First-principles data

Compound; Symmetry; Functional; Result
CaPtSi; P21/c; r2SCAN; magnetic moment per atom 0.0 μB/atom
PtBaSi; P213; r2SCAN, from the optical spectrum; free-carrier plasma energy 2.46 eV